We ran r2SCAN+rVV10 on CsZnScTe2Se [Cmcm] and found that its field gradient Vzz (Te) is 16.4 ×10²¹ V/m², its field gradient's asymmetry (Te) is 0.07, its field gradient Vzz (Se) is 9.44 ×10²¹ V/m² and its field gradient's asymmetry (Se) is 0.25.
When Rh₂NbGa [I4/mmm] is calculated with r²SCAN (remark: metallic, and in good metals electrons carry most of the heat), the bulk over shear modulus is 3.00, the longitudinal sound speed is 5.66 km/s, the transverse sound speed is 2.72 km/s, the mean sound speed is 3.06 km/s, the Debye temperature is 372 K and the minimum lattice thermal conductivity is 1.0 W/(m K).
We ran r²SCAN on Zn₄O(AsO₄)₂ [P2₁/c] and found that its electron mass (at 12° from the normal to the bc plane) is 0.31 m_e and its electron mass (across that direction) is 0.32 m_e.
We ran r²SCAN on YRhPtZn [F4̄3m] and found that its states at the Fermi level is 0.54 per eV per atom.